Calculated properties

bare Mo(110), S atom (bonded to H and C, and to 2 Mo of the surface) of intact adsorbed MeSH, coverage 0.89 per nm²; r2SCAN ΔSCF on r2SCAN+rVV10 geometries (remark: its lab check passed, but had no case like this; at best metastable, as a reacted form is lower); BE(S 2p3/2) relative to the Fermi edge with single-line experimental calibration 164.13 eV
am-HfO2 with a surface OH concentration of 6.7 per nm², S atom (bonded to H and C, and to Hf of the surface) of intact adsorbed MeSH, coverage 0.84 per nm²; HSE06 ΔSCF on r2SCAN+rVV10 geometries (remark: its lab check passed, but had no case like this; one small patch, and a learned potential made the glass); sulfur 2p3/2 ionisation energy referred to the adsorbate-free surface's vacuum level after calibration against a single measured line 168.53 eV
bare Cu(111), S atom (bonded to 3 Cu of the surface) of adsorbed atomic S, coverage 1.14 per nm²; r2SCAN ΔSCF on r2SCAN+rVV10 geometries; BE(S 2p3/2) relative to the Fermi edge with single-line experimental calibration 160.65 eV
pristine rhodium (111) substrate, S atom (in F3S; bonded to 3 F, and to Rh of the surface) of reacted SF6 (split into F3S (on Rh) and 3 × F (on Rh)), coverage 1.01 per nm²; RPBE ΔSCF on r2SCAN+rVV10 geometries (remark: its lab check passed, but had no case like this; other products may be lower); BE(S 2p3/2) relative to the Fermi edge with single-line experimental calibration 167.40 eV
(0001) face of ruthenium with 25% of its hcp hollows filled by oxygen in a 2×2 superstructure, S atom (in OS; bonded to O, and to 2 Ru of the surface) of reacted SOCl2 (split into OS (on Ru) and 2 × Cl (on Ru)), coverage 0.99 per nm²; PBEsol ΔSCF on r2SCAN+rVV10 geometries (remark: other products may be lower); BE(S 2p3/2) relative to the Fermi edge with single-line experimental calibration 163.02 eV
pristine iridium (111) substrate, S atom (bonded to 2 H, and to Ir of the surface) of intact adsorbed H2S, coverage 0.98 per nm²; PBEsol ΔSCF on r2SCAN+rVV10 geometries (remark: at best metastable, as a reacted form is lower); BE(S 2p3/2) relative to the Fermi edge with single-line experimental calibration 163.85 eV
gaseous dimethyl sulfide (Me2S), S atom (bonded to 2 C), isolated molecule; HSE06 ΔSCF on r2SCAN+rVV10 geometries; S 2p3/2 BE (vs. E_vac, one-point calibration to experiment) 168.95 eV; S 2p3/2 chemical shift referenced to the sulfur atom bonded to 2 H in the free H2S molecule -1.25 eV
bare zinc-blende ZnS(110); PBEsol ΔSCF on r2SCAN+rVV10 geometries (remark: its lab check passed, but had no case like this); sulfur 2p3/2 ionisation energy (interior line, approx. 4 Å below the surface, relative to vacuum, calibrated against a single measured line) 167.17 eV
NiSi(010) (clean surface, Pnma indexing, b = shortest axis), S atom (bonded to H and C, and to Ni of the surface) of intact adsorbed MeSH, coverage 0.89 per nm²; PBEsol ΔSCF on r2SCAN+rVV10 geometries (remark: its lab check passed, but had no case like this; the thin slab distorts; the surface is metastable, as it has a lower form; at best metastable, as a reacted form is lower); BE(S 2p3/2) relative to the Fermi edge with single-line experimental calibration 163.86 eV
bare CoSi2(111), ending in a Si-Co-Si trilayer, S atom (in OS; bonded to O, and to Co and Si of the surface) of reacted SOCl2 (split into OS (on Co and Si) and 2 × Cl (on Co and Si)), coverage 0.91 per nm²; PBEsol ΔSCF on r2SCAN+rVV10 geometries (remark: its lab check passed, but had no case like this; other products may be lower); BE(S 2p3/2) relative to the Fermi edge with single-line experimental calibration 163.08 eV
OH-terminated m-ZrO2(-111) (4.5 bridging OH nm⁻²), S atom (in CH3S; bonded to C, and to Zr of the surface; accepting an H bond from O) of reacted MeSH (split into CH3S (on Zr) and H (on O)), coverage 0.75 per nm²; PBEsol ΔSCF on r2SCAN+rVV10 geometries (remark: its lab check passed, but had no case like this; other products may be lower); sulfur 2p3/2 ionisation energy referred to the adsorbate-free surface's vacuum level after calibration against a single measured line 166.15 eV
bare W(110), S atom (in C6H13S; bonded to C, and to 3 W of the surface) of reacted HexSH (split into C6H13S (on W) and H (on W)), coverage 0.88 per nm²; r2SCAN ΔSCF on r2SCAN+rVV10 geometries (remark: its lab check passed, but had no case like this; other products may be lower); BE(S 2p3/2) relative to the Fermi edge with single-line experimental calibration 162.92 eV
amorphous SiO2 with 4.1 OH per nm², S atom (in O2S; bonded to 2 O, and to O of the surface) of reacted SO2 (inserted into a surface Si-O bond), coverage 0.69 per nm²; PBEsol ΔSCF on r2SCAN+rVV10 geometries (remark: its lab check passed, but had no case like this; one small patch, and a learned potential made the glass; the surface is metastable, as it has a lower form; other products may be lower); sulfur 2p3/2 ionisation energy referred to the adsorbate-free surface's vacuum level after calibration against a single measured line 173.81 eV
bare Si(100) in the p(2×2) buckled-dimer reconstruction, S atom (bonded to 2 O) of intact adsorbed SO2, coverage 0.85 per nm²; r2SCAN ΔSCF on r2SCAN+rVV10 geometries (remark: its lab check passed, but had no case like this; less sure, as electrons probably drifted into a level that the hole pulls down); sulfur 2p3/2 ionisation energy referred to the adsorbate-free surface's vacuum level after calibration against a single measured line 169.48 eV
clean RuAl(110), S atom (in C4H9S; bonded to C, and to 2 Ru of the surface) of reacted BuSH (split into C4H9S (on Ru) and H (on Ru)), coverage 1.00 per nm²; r2SCAN ΔSCF on r2SCAN+rVV10 geometries (remark: its lab check passed, but had no case like this; other products may be lower); BE(S 2p3/2) relative to the Fermi edge with single-line experimental calibration 162.27 eV
amorphous Al2O3 with 7.2 OH per nm², S atom (bonded to O and Al of the surface; accepting an H bond from O) of reacted atomic S (turned into HOS (with OH from the slab, on Al)), coverage 0.90 per nm²; HSE06 ΔSCF on r2SCAN+rVV10 geometries (remark: its lab check passed, but had no case like this; one small patch, and a learned potential made the glass; the surface is metastable, as it has a lower form; other products may be lower; less sure, as electrons probably drifted into a level that the hole pulls down); sulfur 2p3/2 ionisation energy referred to the adsorbate-free surface's vacuum level after calibration against a single measured line 168.46 eV
bare Ge(100) in the p(2×2) buckled-dimer reconstruction, S atom (bonded to H and C, and to Ge of the surface) of intact adsorbed EtSH, coverage 0.78 per nm²; PBEsol ΔSCF on r2SCAN+rVV10 geometries (remark: its lab check passed, but had no case like this; less sure, as electrons probably drifted into a level that the hole pulls down); sulfur 2p3/2 ionisation energy referred to the adsorbate-free surface's vacuum level after calibration against a single measured line 168.76 eV
hydroxylated wurtzite ZnO(0001), with 5.6 bridging OH per nm², S atom (in C2H5S; bonded to C, and to Zn of the surface; accepting an H bond from O) of reacted EtSH (split into C2H5S (on Zn) and H (on O)), coverage 0.92 per nm²; r2SCAN ΔSCF on r2SCAN+rVV10 geometries (remark: its lab check passed, but had no case like this; the slab has an unscreened polarization field; the slab's own field lowers the top's lines by roughly 0.2 eV against the substrate's; other products may be lower); sulfur 2p3/2 ionisation energy referred to the adsorbate-free surface's vacuum level after calibration against a single measured line 165.03 eV
pristine aluminum (111) substrate, S atom (bonded to H and C, and to Al of the surface) of intact adsorbed EtSH, coverage 0.91 per nm²; PBEsol ΔSCF on r2SCAN+rVV10 geometries (remark: its lab check passed, but had no case like this); BE(S 2p3/2) relative to the Fermi edge with single-line experimental calibration 163.84 eV
clean MgO(100), S atom (in SH; bonded to H, and to Mg of the surface; accepting an H bond from O) of reacted H2S (split into SH (on Mg) and H (on O)), coverage 0.71 per nm²; PBEsol ΔSCF on r2SCAN+rVV10 geometries (remark: its lab check passed, but had no case like this; other products may be lower); sulfur 2p3/2 ionisation energy referred to the adsorbate-free surface's vacuum level after calibration against a single measured line 165.72 eV
nitrided Si(001)/SiO2 stack, added S atom (bonded to 2 Si at 2.10 Å with an angle of 108°; 2.1 Å into the amorphous SiO2 from the interface) at an N dangling bond (backed by two Si) with S in place of the N (charge 0; 2.1 Å into the amorphous SiO2 from the interface) in a stack; HSE06 ΔSCF (remark: atoms' shifts narrowly missed their lab check; one small model of the interface); S 2p3/2 core-electron binding energy (CEBE) from the Si VBM, anchored to one measured line 161.90 eV
clean, dimerized Si0.5Ge0.5(100) with p(2x2) dimer buckling, S atom (in SH; bonded to H, and to Si of the surface) of reacted H2S (split into SH (on Si) and H (on Ge)), coverage 0.82 per nm²; r2SCAN ΔSCF on r2SCAN+rVV10 geometries (remark: its lab check passed, but had no case like this; one random arrangement of the alloy; other products may be lower); sulfur 2p3/2 ionisation energy referred to the adsorbate-free surface's vacuum level after calibration against a single measured line 167.20 eV
bare NiAl(110), S atom (in OS; bonded to O, and to Ni and Al of the surface) of reacted SOCl2 (split into OS (on Al and Ni) and 2 × Cl (on Al and Ni)), coverage 1.08 per nm²; PBEsol ΔSCF on r2SCAN+rVV10 geometries (remark: its lab check passed, but had no case like this; other products may be lower); BE(S 2p3/2) relative to the Fermi edge with single-line experimental calibration 162.70 eV
a-Al2O3/1L-MoS2 heterostructure, mean line of the regular S atoms inside the monolayer MoS2 in a stack; HSE06 ΔSCF on HSE06+D3(BJ) geometries (remark: one small model of the interface); core-level S 2p3/2 binding energy (from the valence band maximum of monolayer MoS2, calibrated to one measured line) 160.82 eV